Computed values

| Compound | System | Functional | Remark | Result |
|---|---|---|---|---|
| a free-standing (111) film of 5 cation layers cut from polar orthorhombic (Pca21) ZrO2 | polar axis c, with 4 H2O taken up on each face per 46 Å² cell | r2SCAN+rVV10 | this method missed its lab check; includes the effect of the field from its faces' net charge | average adsorption energy E_ads per H2O molecule, referenced to the clean slab (negative if favourable) -1.265 eV |
| OH-terminated amorphous Al2O3 (7.2 OH nm⁻²) | full inhibitor layer of CF3C2H4SH (bound by CF3C2H4SH + OH* → C3H4SF3* + H2O), 2.7 molecules per nm² in a 1.11 nm² surface cell | optB88-vdW//r2SCAN+rVV10 | r2SCAN+rVV10 missed its lab check on layers' densities and losses; one patch of a glass that a learned potential made; the full layer is unfavourable at 200 °C and 100 Pa; the slab has a lower form | average energy change of the reaction per molecule -0.08 eV; adsorption reaction energy of the weakest-bound molecule in the layer (negative = exothermic) 0.11 eV |
| first intermediate in the aqueous cleavage of the Si-Si bond of Si(OSiH3)(SiH3)2-SiH3 (a cluster model of silicon under its native oxide) by OH⁻ | 3 further explicit waters, etchant at 1 mol/L, associative path; at this point: adduct | B3LYP-D4/C-PCM | - | d(Si–Si) for the bond to the leaving group 2.348 Å |
| single Mg atom on freestanding 1H-MoSe2 monolayer with one Se vacancy in the top Se layer | - | rev-vdW-DF2 on r2SCAN+rVV10 geometries | the same calculation in r2SCAN+rVV10 missed its lab check | adsorption energy at the most stable site, relative to the isolated atom (positive = bound) 1.45 eV; energy of the transition state for crossing the sheet, with the free atom as zero 2.77 eV; ΔE at the most stable site, relative to an adatom on the defect-free sheet -1.11 eV; energy at the through-sheet saddle point with respect to an adatom on the defect-free sheet 3.11 eV |